AmB2ClO4 (space group P-1) was studied in r²SCAN, where its n-type DOS effective mass equals 15 m0, its CB effective density of states at room temperature equals 1.4e+21 cm^-3, its energy separation to the next conduction band of the same spin equals 0.00 eV, its separation between the spin-up and spin-down conduction band minima equals 2.52 eV, its hole effective mass equals 27 m0 and its valence band DOS mass equals 16 m0.